Calculated properties

formula & symmetry & method & remark & result \\
\hline
SrAgPO4 & Cmcm, #63 & DFT (PBEsol) & - & hole conductivity effective mass (directional harmonic mean) 1.480 m0; polycrystalline shear modulus in the Voigt-Reuss-Hill approximation 26.15 GPa; isotropic Young's modulus in the Voigt–Reuss–Hill (VRH) scheme 71.74 GPa; maximum zone-centre vibrational frequency of the computational cell 1024 1/cm; Hill-averaged Poisson ratio 0.371; aggregate compressional wave velocity V_P 5.074 km/s \\
K2ThI6 & P-31m & rev-vdW-DF2 & - & hole conductivity effective mass (directional harmonic mean) 1.000 m0 \\
Ag2ZnSiS2Se2 & Fmm2, #42 & DFT (r2SCAN) & - & hole conductivity effective mass (directional harmonic mean) 0.720 m0 \\
Zn2CdSe2Te & Cmc21 & r²SCAN+D4 & - & hole conductivity effective mass (directional harmonic mean) 0.294 m0 \\
OsRuFe2P8 & C2/m, #12 & DFT-LDA & doubtful: the gap is so narrow that the bands may be inverted & hole conductivity effective mass (directional harmonic mean) 1.224 m0 \\
Al2B4AsP5 & Cm & r²SCAN+rVV10 & - & hole conductivity effective mass (directional harmonic mean) 0.348 m0; E_mix (ref. AlB2As3 and AlB2P3, both P3m1) -0.483 meV atom⁻¹ \\
LiSrBi & P4/nmm & DFT (r2SCAN) & - & hole conductivity effective mass (directional harmonic mean) 0.212 m0 \\
SrSn4Se5 & Immm & OFR2 & doubtful: the gap is so narrow that the bands may be inverted & hole conductivity effective mass (directional harmonic mean) 0.103 m0 \\
NaLiSe & P4/nmm & vdW-DF-cx & - & hole conductivity effective mass (directional harmonic mean) 0.606 m0; polycrystalline shear modulus in the Voigt-Reuss-Hill approximation 20.82 GPa; isotropic Young's modulus in the Voigt–Reuss–Hill (VRH) scheme 50.66 GPa; C11 64.39 GPa; C12 7.69 GPa \\
NaAlSnTeSe3 & P1, #1 & DFT-LDA & - & hole conductivity effective mass (directional harmonic mean) 1.261 m0; E_mix (ref. NaAlSnSe4 and NaAlSnTe4, both I-4) 2.070 meV atom⁻¹ \\
Cs3Bi3Te2SSe3 & Cm, #8 & r²SCAN+rVV10 & doubtful & hole conductivity effective mass (directional harmonic mean) 0.770 m0 \\
ordered Rb2Sn0.5Ge1.5SbBi & Cm, #8 & HISS & - & hole conductivity effective mass (directional harmonic mean) 0.280 m0; E_mix (ref. Rb2Sn2SbBi and Rb2Ge2SbBi, both P3m1) 10.74 meV atom⁻¹ \\
ordered Al0.5In0.5OCl & Pmm2, #25 & optB88-vdW & - & hole conductivity effective mass (directional harmonic mean) 1.565 m0 \\
ordered Zn0.25Cd0.75CN2 & R-3m, #166 & AM05 & - & hole conductivity effective mass (directional harmonic mean) 0.741 m0 \\
Au2ZrCl6 & P-3m1, #164 & DFT (PBEsol) & doubtful & hole conductivity effective mass (directional harmonic mean) 0.676 m0 \\
As2SSe2 & R-3m & r²SCAN+D4 & doubtful & hole conductivity effective mass (directional harmonic mean) 0.655 m0 \\
Br4ICl3 & Imm2 & rVV10 & doubtful & hole conductivity effective mass (directional harmonic mean) 1.625 m0 \\
Ge2Bi2S5 & P-3m1, #164 & DFT-LDA & - & hole conductivity effective mass (directional harmonic mean) 0.364 m0; polycrystalline shear modulus in the Voigt-Reuss-Hill approximation 35.88 GPa; isotropic Young's modulus in the Voigt–Reuss–Hill (VRH) scheme 87.19 GPa; C11 117.5 GPa; C12 28.01 GPa \\
Ge3S5Se & Cm, #8 & r²SCAN+D3(BJ) & doubtful & hole conductivity effective mass (directional harmonic mean) 0.492 m0 \\
K3AgBr3I & Cm & optB88-vdW & doubtful & hole conductivity effective mass (directional harmonic mean) 3.352 m0 \\
ordered Hf0.25Zr0.75F2 & R3m, #160 & rVV10 & - & hole conductivity effective mass (directional harmonic mean) 0.997 m0; polycrystalline shear modulus in the Voigt-Reuss-Hill approximation 39.23 GPa; isotropic Young's modulus in the Voigt–Reuss–Hill (VRH) scheme 95.79 GPa; C11 225.9 GPa; C12 38.71 GPa \\
B4PAsSb2 & Pmm2 & mTASK & - & hole conductivity effective mass (directional harmonic mean) 0.196 m0 \\
YHTeSe & Pm, #6 & vdW-DF2 & - & hole conductivity effective mass (directional harmonic mean) 0.402 m0; maximum zone-centre vibrational frequency of the computational cell 2237 1/cm; E_mix (ref. YHSe2 and YHTe2, both P21/m) 21.86 meV atom⁻¹ \\
CsRbO & F-43m, #216 & DFT-LDA & - & hole conductivity effective mass (directional harmonic mean) 2.468 m0 \\